Calculated properties

r2SCAN+rVV10 predicts that a gain peak (mostly the O-H stretch of hydrogen-bonded OH bonded to Si; the lower in wavenumber of 2 such) in the infrared difference spectrum (after less before, reacting groups only, field normal to the surface, 20 cm-1 line width) of the step O-HfCl3* + HCOOH → O-HfCl2(O2CH)* + HCl (earlier: HfCl4 binds at O-H and loses Cl as HCl) on hydroxylated (101) face of α-cristobalite SiO₂ with 4.9 OH nm⁻² present as single silanols (1.6 nm² surface cell) (remark: not checked against measurements; the product may have lower forms) has an IR intensity gain per cell, expressed as a single line of equal peak height of 140 km/mol.